{"formula": "vacuum-separated HfO₂ (111) slab containing 5 cation planes and constructed from the non-centrosymmetric orthorhombic structure (space group Pca2_1)", "case": "top and bottom surfaces each with 3 adsorbed HCl per 45 Å² cell, polar direction c", "xc": "r²SCAN on r²SCAN+rVV10 geometries", "remark": "not checked against measurements; includes the effect of the field from its faces' net charge", "surface excess energy per unit area relative to the parent crystal and gaseous HCl at 0 K, averaged over both sides [J/m²]": 0.100, "formation energy relative to monoclinic P21/c bulk and gas-phase HCl at 0 K [meV per cation]": 89.6, "adsorption energy per HCl relative to the bare film (negative if favorable) [eV]": -1.310}